Calculated properties

compound & space group & system & method & remark & surface formation energy [J m-2] \\
\hline
ZnReF$_{6}$ & R-3, no. 148 & (11-20) surface, t$_{film}$ = 10.3 Å & GGA-PBEsol & - & 0.65 \\
Cd$_{4}$HgS$_{3}$Se$_{2}$ & Imm2, no. 44 & (010) surface, t$_{film}$ = 10.5 Å & r²SCAN & - & 0.37 \\
CsNa$_{2}$F$_{3}$ & Immm, no. 71 & (010) surface, t$_{film}$ = 6.9 Å & LDA & doubtful: it includes the strain energy of another functional's geometry & 0.46 \\
Sc$_{2}$ZrN$_{3}$ & P-3m1, no. 164 & (10-10) surface, t$_{film}$ = 13.8 Å & HSE & doubtful: it includes the strain energy of another functional's geometry & 2.77 \\